Simulation summary

Compound & Method & Ideal work of adhesion [J m⁻²] \\
\hline
TiN on 2.1 nm HfO2 and 0.5 nm SiO2, oxygen plane with 2 N and 1 vacant, contact plane with 4 Hf & DFT (PBE) & 4.94 \\
Zr$_{3}$Si$_{5}$/Si interface at a doping concentration of 2.5 × 10²⁰ cm⁻³ & DFT (PBE) & 2.32 \\
TiC on 2.1 nm HfO2 and 0.7 nm SiO2, oxygen plane with 3 vacant, contact plane with 4 vacant & DFT (PBE) & 8.67 \\
CoSi$_{2}$/Si (type A, 2/3 B in plane 2, doping 2 × 10²⁰ cm⁻³) & DFT (PBE) & 2.75 \\
NiSi$_{2}$/Si (type A, 1/3 P in plane 2, doping 2.5 × 10²⁰ cm⁻³) & DFT (PBE) & 2.02 \\
WC/HfO$_{2}$/SiO$_{2}$ (t_HfO$_{2}$ = 2.3 nm, t_SiO$_{2}$ = 0.7 nm) & PBEsol rigid separation & 2.51 \\
HfN-gated stack (high-k: 2.2 nm HfO$_{2}$, IL: 0.5 nm SiO$_{2}$) incorporating 2 C and 1 N (O plane) along with 3 C and 1 empty site(s) (second plane) & PBEsol rigid separation & 8.74 \\
NbC electrode on the HfO$_{2}$/SiO$_{2}$ bilayer (2.4 nm/0.4 nm) with 1 aluminum and 2 zirconium atoms at the cap plane, 3 O-plane and 4 contact-plane sites unoccupied, and 2 nitrogen atom(s) at the second plane & DFT (PBE) & 7.88 \\